First-principles data

Calculations on the etch step (*O)3Si(CF3) + HF(g) + H2O(g) → (*O)2SiF(CF3) + *OH + H2O(g) (HF breaking the Si-O back bond, with H2O as the proton's relay) on hydroxylated (101) face of α-cristobalite (SiO2) bearing 4.9 Q³ silanols per nm² (1.63 nm² cell) with HSE06-D3(BJ)//r²SCAN+rVV10 (remark: not checked against measurements; the product is barely a minimum) yield a reaction energy from separated reactants to adsorbed products of 0.34 eV.
Calculations on the reaction MoCp(CO)2(NO)* + O* → MoCp(CO)(NO)* + CO2* on Mo(321) with r²SCAN+rVV10//rev-vdW-DF2 (remark: this method puts whole depositions too far uphill) yield a ΔE of reaction with adsorbates at infinite separation of 1.00 eV.
Calculations on HCN* → CN* + H* on Ru(10-15) with rev-vdW-DF2 (remark: not checked against measurements) yield a ΔE of reaction with adsorbates at infinite separation of -0.41 eV.
Calculations on the etch step (*Ge)(*GeH)(*Si)SiH + H2O2(g) → (*Ge)(*GeH)SiH(OH) + *Si(OH) (H2O2 breaking the Si-Si back bond) on Si0.5Ge0.5(100)-(2×1):H (one H per dimer atom) (at the Si that starts bonded to H at 1.49, Si at 2.36, Ge at 2.40 and Ge at 2.45 Å, whose 2.36 Å bond breaks, 1.22 nm² cell) with RPBE//r²SCAN+rVV10 (remark: not checked against measurements; one random arrangement of the alloy) yield a ΔE (separated reactants → product) of -3.30 eV.